According to rev-vdW-DF2, orthorhombic Sn3SSe2 (Immm) has an E_f of -0.51 eV/atom.

According to RPBE, monoclinic LiNaCo2O4 (C2/m) has an E_f of -1.29 eV/atom.

According to PBE+U, orthorhombic ZnCrAlO4 (Imma) has an E_f of -2.64 eV/atom.

According to PBE, monoclinic CdHgSTe (P2) has an E_f of -0.25 eV/atom.